First-principles data

Crystal & Space group & System & Functional & E_form [eV] \\
\hline
rhombohedral Cd6ZnS4Se3 & R3m & neutral Cd vacancy (V_Cd) (site 4 of 6), 42-atom cell, from the pure elements & r2SCAN & 4.43 \\
monoclinic TiMo3S7Se & Pm & neutral S-on-Mo antisite (S_Mo) (next to 5 S and 1 Se), 24-atom cell, from the pure elements & rVV10 & 5.12 \\